Simulation summary

- chalcopyrite BeSiAs2: hybrid DFT (HSE06) calculated band-gap energy 1.69 eV
- hcp Co, +3% shear deformation between [1-100] and [0001]: rMS-RPBEl net magnetic moment μ 1.67 μ_B/atom [experiment: unstrained Co (hcp, P63/mmc): saturation moment per atom = 1.715 μB (0 K)]
- CoAlSi (P21/m, no. 11): DFT (LDA) D(E) averaged from about 0.2 eV below to about 0.2 eV above E_F 0.480 states/eV per atom
- CoCu5 (P4/mmm), +1.5% uniaxial strain along [001]: PET-OMat-S (machine-learned potential) (remark: without LO-TO splitting) highest-frequency Γ mode without LO–TO splitting 249 1/cm
- Ca2PbSb2 (Immm, no. 71): DFT (LDA) bulk modulus 47 GPa
- Al3PAs2 (P3m1, no. 156), (0001) biaxial strain, ε = +2.4%: DFT (r2SCAN) lattice parameter a 4.060 Å, c-axis lattice parameter 9.605 Å, crystallographic density D_x 3.170 g/cm3, mean nearest-neighbour (NN) spacing 2.429 Å, shortest bond length from As to its first coordination sphere 2.458 Å, distance from arsenic to the furthest atom in its first coordination sphere 2.478 Å
- TiWN (P31m): MACE-MPA-0 (machine-learned potential) bulk modulus 219 GPa
- KAgAcScSe4 (P2/m): DFT (r2SCAN) crystallographic density D_x 5.546 g/cm3, mean nearest-neighbour (NN) spacing 2.892 Å, lattice parameter a 7.358 Å, lattice parameter b 4.230 Å, c-axis lattice parameter 7.553 Å, angle between the a and c axes of the conventional cell 110.6 deg